1. ScInGa2O6 in R3, at 12 GPa: PBEsol lattice constant a 5.148 Å, lattice constant c 13.35 Å, density 6.425 g/cm³, mean distance to the nearest neighbour 1.938 Å, shortest distance from O to its first shell of neighbours 1.908 Å, longest distance from O to its first shell of neighbours 2.239 Å
2. cubic cesium lead fluoride: LDA theoretical smallest direct gap 2.544 eV
3. L12 Ag3Au in Pm-3m: WC density of states within about 0.2 eV of the Fermi level 0.262 states/eV per atom
4. Pt2ThGe2 in No. 129: r2SCAN formation energy -0.99 eV per atom
5. SnTaSr2O6 in No. 123: r2SCAN volume 14.3 Å³ per atom
6. AgCo in No. 187, -3.6% uniaxial strain along [11-20], other dimensions held: LDA magnetic moment 0.79 μB per atom
7. Al4Ba in No. 139, at 2 GPa: PBEsol lattice constant a 4.468 Å, lattice constant c 11.15 Å, density 3.657 g/cm³, mean distance to the nearest neighbour 2.807 Å, shortest distance from Al to its first shell of neighbours 2.630 Å, longest distance from Al to its first shell of neighbours 2.676 Å; vs measured: Al4Ba (Al4Ba type, I4/mmm) at ambient pressure: a = 4.57, c = 11.25 Å; Al4Ba (I4/mmm) at ambient pressure: density 3.54 g/cm³ (X-ray density)
8. Fe4STe3 in No. 25: PBEsol magnetic moment 0.61 μB per atom
9. Pb3Si7 in No. 160: PBEsol density of states within about 0.2 eV of the Fermi level 0.101 states/eV per atom
10. delafossite CuScO2 in R-3m, at 6 GPa: MS2 density of states within about 0.2 eV of the Fermi level 0.774 states/eV per atom
11. HgZnCd4Se2Te4 in No. 156: PBE (remark: doubtful: the gap is so narrow that the bands may be crossed or inverted) theoretical smallest direct gap 0.019 eV
12. PZT 50/50 (Pb2ZrTiO6) in No. 38: PBEsol (remark: without LO-TO splitting) highest zone-center phonon 718 cm⁻¹
13. MoTiGe2Si2 in No. 5: PBE formation energy -0.34 eV per atom
14. Ga3In3N4Sb2 in No. 8, -3% biaxial strain in the (100) plane: PBEsol longest distance from In to its first shell of neighbours 2.201 Å, strain normal to the (100) plane 2.591 %
15. Mg5ZnS6 in C2/m, +2% uniaxial strain along [100]: PBEsol hole mass (harmonic mean over directions) 0.682 m_e, energy relative to the unstrained cell 2.681 meV/atom, uniaxial stress, positive in tension 2.574 GPa
16. orthorhombic nickel germanide: PBE formation energy -0.31 eV per atom
17. AgLi4Br5 in No. 139, at 1 GPa: PBE hole mass (harmonic mean over directions) 0.501 m_e
18. BST50 (BaSrTi2O6) in No. 38, -1% biaxial strain in the (010) plane: PBEsol electron effective mass 0.60 electron masses
19. Al2HgBa2O6 in No. 166, on the lattice of Ba2HgGa2O6: HSE06@PBE theoretical smallest direct gap 2.518 eV
20. Hg4SSeTe2 in No. 156, +1.6% uniaxial strain along [0001]: r2SCAN lattice constant a 4.449 Å, lattice constant c 29.76 Å, density 7.608 g/cm³, mean distance to the nearest neighbour 2.710 Å, shortest distance from Se to its first shell of neighbours 2.697 Å, longest distance from Se to its first shell of neighbours 2.722 Å
21. CuAgZr2Si4 in No. 115, +1% uniaxial strain along [110], other dimensions held: PBEsol density of states within about 0.2 eV of the Fermi level 0.401 states/eV per atom, energy relative to the unstrained cell 1.349 meV/atom, uniaxial stress, positive in tension 2.750 GPa
22. indium metaphosphate (InP3O9) in No. 9, +1.6% biaxial strain in the (001) plane, other dimensions held: PBE0@PBE theoretical band gap 6.88 eV; vs measured: unstrained InP3O9 (phase not stated): band gap 5.6 eV
23. NbTaLiNaO6 in No. 146, +3% biaxial strain in the (11-20) plane, other dimensions held: PBE mean distance to the nearest neighbour 1.966 Å, shortest distance from Li to its first shell of neighbours 2.081 Å, longest distance from Li to its first shell of neighbours 2.653 Å
24. NbTiSi4 in No. 22, -2.25% biaxial strain in the (001) plane: PET-OMat-S (machine-learned potential) volume 14.0 Å³ per atom
25. Al8Mn4Sc in No. 139, +1% uniaxial strain along [100]: PBE theoretical band gap 0.00 eV
26. Mo7WN8 in No. 8, at 3 GPa: revPBE theoretical band gap 0.00 eV
27. NbVMoO8 in Cm, +2% uniaxial strain along [001]: PBEsol volume 13.5 Å³ per atom
28. indium monosulfide (InS), isolated sheet: r2SCAN theoretical band gap 2.21 eV
29. Mg2GeSiN4 in No. 7, +1% uniaxial strain along [100]: LDA volume 11.0 Å³ per atom
30. Hf2Ag in I4/mmm: PBEsol density of states within about 0.2 eV of the Fermi level 0.414 states/eV per atom, mean Fermi velocity 4.620 10⁵ m/s, Drude plasma energy (mean over directions) 3.699 eV, Drude plasma energy (in the basal plane) 3.676 eV, Drude plasma energy (along c) 3.745 eV, resistivity times mean free path, ρλ (mean over directions) 19.02 10⁻¹⁶ Ω m²
31. MoTiGe2 in No. 187, +1.6% biaxial strain in the (0001) plane: optB88-vdW density of states within about 0.2 eV of the Fermi level 0.734 states/eV per atom, mean Fermi velocity 3.259 10⁵ m/s, energy relative to the unstrained cell 2.823 meV/atom, mean in-plane stress, positive in tension 1.437 GPa
32. Ni3MnF8 in No. 10, -1.6% biaxial strain in the (001) plane: PBEsol lattice constant a 4.610 Å, lattice constant b 3.041 Å, lattice constant c 9.579 Å, density 4.736 g/cm³, mean distance to the nearest neighbour 1.996 Å, shortest distance from F to its first shell of neighbours 1.982 Å